Calculated properties

[WC] Se₂Sn₂TiZr [P4mm]: density of states N(E) averaged over approximately E_F ± 0.2 eV = 0.419 states/eV per atom
[DFT (PBEsol)] Al₃CuMo₂ [P4/mmm]: density of states N(E) averaged over approximately E_F ± 0.2 eV = 0.535 states/eV per atom, G_Hill = 56.27 GPa, Young's modulus E in the Hill approximation = 149.9 GPa, single-crystal elastic constant C11 = 179.7 GPa, single-crystal elastic constant C12 = 140.9 GPa, single-crystal elastic constant C13 = 103.7 GPa
[DFT (PBEsol)] BiVZn [I4/mmm] (remark: doubtful: the average over energy may be far from the value at the Fermi level itself, and can even change the other way): density of states N(E) averaged over approximately E_F ± 0.2 eV = 0.699 states/eV per atom
[optPBE-vdW] Al₅Cr₂V₂ [Immm], +2% biaxial strain parallel to (001), zero out-of-plane strain: density of states N(E) averaged over approximately E_F ± 0.2 eV = 0.754 states/eV per atom, spin polarisation of the electronic states near the Fermi level = -5.03 %, highest spin magnetic moment among all atomic sites = 1.271 Bohr magnetons